Calculated properties

CoSi (cobalt silicide) (space group P213), P on Si's site near Si on Co's site by r²SCAN (remark: not checked against measurements; may not be converged with the cell's size) => formation energy relative to that of P on Co's site -0.79 eV